- ScIn2GaN4 in Cmmm, -1.2% biaxial strain in the (001) plane: DFT (PBE) electron effective mass 0.13 m0
- NaBr in Fm-3m, #225, on the lattice of AgBr: DFT (PBEsol) electron effective mass 0.29 m0
- ordered Sn<sub>0.25</sub>Ge<sub>0.75</sub>O<sub>2</sub> in P3m1, #156, on the lattice of SnSi3O8: DFT (PBE) electron effective mass 0.47 m0
- YSi<sub>2</sub>NbO<sub>8</sub> in I-4, #82, +1.5% biaxial strain in the (100) plane: DFT (PBE) (remark: doubtful: the k-points may have missed a band edge, or a crossing of bands) electron effective mass 4.46 m0
- Bi4S3Te3, sheet: DFT (PBEsol) electron effective mass 0.11 m0
- Ga<sub>2</sub>AlN<sub>3</sub> in P3m1, #156, +2.25% shear strain between [1-100] and [0001]: DFT (PBE) electron effective mass 0.19 m0
- GaAlO<sub>3</sub> in Cm, #8, +0.8% biaxial strain in the (001) plane: vdW-DF-C09 electron effective mass 0.30 m0
- InGaAlP<sub>3</sub> in Cm, #8, at 1 GPa: r2SCAN meta-GGA (remark: doubtful) electron effective mass 0.36 m0
- ordered AlAs<sub>0.5</sub>Sb<sub>0.5</sub> in P3m1, #156: DFT (PBE) (remark: doubtful: the gap is so narrow that the bands may be inverted) electron effective mass 0.09 m0
- ordered InGa<sub>0.5</sub>Al<sub>0.5</sub>O<sub>3</sub> in Cm, #8: DFT (PBE) electron effective mass 0.22 m0
- Cd<sub>3</sub>AlGaSnO<sub>8</sub> in Cm, #8, +2% biaxial strain in the (010) plane, other dimensions held: DFT (PBE) electron effective mass 0.15 m0
- orthorhombic SiSe<sub>2</sub>, +3% biaxial strain in the (100) plane: PBEsol+D3(BJ) electron effective mass 0.73 m0
- Sr<sub>2</sub>PbTiO<sub>6</sub> in P4mm, #99, +1% uniaxial strain along [100]: GLLB-SC electron effective mass 0.35 m0
- ordered Sn<sub>0.5</sub>Si<sub>0.5</sub>O<sub>2</sub> in P2, #3: DFT (PBE) electron effective mass 0.53 m0
- Pb<sub>2</sub>HfSnO<sub>6</sub> in P4/mmm, #123: DFT (PBE) electron effective mass 0.28 m0
- TiWO5 in I4mm, on the lattice of SnWO5: DFT (PBEsol) (remark: doubtful) electron effective mass 0.39 m0
- Ge2STe in Cm, -3% biaxial strain in the (100) plane, other dimensions held: DFT (PBE) (remark: doubtful) electron effective mass 0.27 m0
- ScGa2AlO6 in R3: DFT (PBEsol) electron effective mass 0.37 m0
- ordered Ge<sub>0.375</sub>Si<sub>0.625</sub> in Pm, #6, -0.8% uniaxial strain along [100]: DFT (PBE) (remark: doubtful: the gap is so narrow that the bands may be inverted) electron effective mass 0.29 m0
- α-SnSe in Pnma, #62, +1.5% uniaxial strain along [100], other dimensions held: rev-vdW-DF2 (remark: doubtful: the k-points may have missed a band edge, or a crossing of bands) electron effective mass 0.22 m0
- W3MoTe8 in Pmm2: GLLB-SC (remark: doubtful) electron effective mass 0.46 m0
- Ba<sub>3</sub>Ti<sub>2</sub>SnO<sub>9</sub> in P4/mmm, #123: DFT (PBE) electron effective mass 0.67 m0
- α-Si3N4 in P31c, +1% biaxial strain in the (0001) plane, other dimensions held: DFT (PBEsol) electron effective mass 0.73 m0 [measured: Si3N4 (amorphous): electron mass = 0.5 m_e (film, approximate value)]
- ordered Ba<sub>0.5</sub>Sr<sub>0.5</sub>HfO<sub>3</sub> in P4/mmm, #123: DFT-LDA electron effective mass 0.45 m0
- orthorhombic MgSiN<sub>2</sub>, +1.6% biaxial strain in the (001) plane, other dimensions held: PBEsol+D3 electron effective mass 0.33 m0
- SrPbHf<sub>2</sub>O<sub>6</sub> in P4<sub>2</sub>/mcm, #132: DFT (PBEsol) electron effective mass 0.69 m0
- CdHg<sub>5</sub>S<sub>6</sub> in C2, #5: DFT (PBE) electron effective mass 0.47 m0
- GeBi<sub>2</sub>Sb<sub>2</sub>Te<sub>7</sub> in P3m1, #156, +1.5% biaxial strain in the (0001) plane: GLLB-SC electron effective mass 0.13 m0
- ordered W<sub>0.25</sub>Mo<sub>0.75</sub>S<sub>2</sub> in Imm2, #44, +3% biaxial strain in the (010) plane: GFN1-xTB (tight binding) electron effective mass 0.73 m0
- GeSi9 in R3m, -1% uniaxial strain along [1-100]: GFN1-xTB (tight binding) (remark: doubtful: the gap is so narrow that the bands may be inverted) electron effective mass 0.34 m0
- K3Na2Br5 in I4/mmm: r2SCAN meta-GGA electron effective mass 0.38 m0
- ordered Sn<sub>0.25</sub>Si<sub>0.25</sub>Ge<sub>0.5</sub>O<sub>2</sub> in P-1, #2, +1% biaxial strain in the (001) plane, other dimensions held: MS2 electron effective mass 0.24 m0